Calculated properties

[r²SCAN] Cu6Zn7Al4Se16 (P1): net spin moment = 0.00 μB per atom
[r²SCAN] NiAlSi (R-3m): net spin moment = 0.00 μB per atom
[r2SCAN+rVV10] sodium niobium sulfide NaNbS6 (No. 9): net spin moment = 0.00 μB per atom
[r2SCAN+rVV10] AlB2-type magnesium diboride: net spin moment = 0.00 μB per atom
[r2SCAN+rVV10] intermetallic CoZn3 (No. 194): net spin moment = 0.00 μB per atom
[r2SCAN+rVV10] zinc tin telluride Zn26SnTe27 (No. 216): net spin moment = 0.00 μB per atom
[GGA-PBEsol] Ni2GeSi (P21/m): net spin moment = 0.00 μB per atom
[r2SCAN+rVV10] Sc6Ge7Br (Pmmn): net spin moment = 0.00 μB per atom
[r²SCAN] Sc4TaC4Br (No. 166): net spin moment = 0.00 μB per atom
[r²SCAN] scandium titanium nitride ScTi5N3 (No. 74): net spin moment = 0.00 μB per atom
[HSE06] platinum scandium gallium oxide Pt2Sc23Ga7O48 (No. 1): net spin moment = 0.00 μB per atom
[r²SCAN] yttrium indium arsenide Y3InAs3 (No. 129): net spin moment = 0.00 μB per atom
[r2SCAN+rVV10] BaIn3NbMo11S12 (No. 6): net spin moment = 0.00 μB per atom
[r²SCAN] palladium gold tantalum nitride PdAu9Ta12N10 (No. 6): net spin moment = 0.00 μB per atom
[r²SCAN] strontium metasilicate (No. 194): net spin moment = 0.00 μB per atom
[HSE06] bismuth trioxide (No. 199): net spin moment = 0.00 μB per atom
[r2SCAN+U] nickel cobalt oxide NiCo3O4 (No. 221): net spin moment = 0.00 μB per atom
[r²SCAN] cadmium beryllium oxide Cd3BeO4 (No. 31): net spin moment = 0.00 μB per atom
[r2SCAN+rVV10] Sr9C28O6 (No. 149): net spin moment = 0.00 μB per atom
[r2SCAN+rVV10] CsHf6Te2 (Cmce) (remark: the magnetic order is undecided): net spin moment = 0.04 μB per atom
[r²SCAN] Ba18Y11IrMo6O54 (No. 2): net spin moment = 0.00 μB per atom
[r²SCAN] TiNbMoAl3Si3 (No. 43): net spin moment = 0.00 μB per atom
[r²SCAN] ReSi15N32 (No. 148): net spin moment = 0.00 μB per atom
[r2SCANh] strontium lanthanum aluminum oxide SrLa3Al4O12 (No. 123): net spin moment = 0.00 μB per atom